| crystal | symmetry | theory | remark | highest zone-center phonon [cm-1] |
|---|---|---|---|---|
| Al5P2As3 | I-4m2 | GGA-PBEsol | without LO-TO splitting | 439 |